Formula, Symmetry, Theory, K0 [GPa]
SnSr2Te3, "P-3m1, trigonal", MACE-MPA-0 (machine-learned potential), 36
Ni2Fe, "P-3m1, trigonal", MACE-MPA-0 (machine-learned potential), 182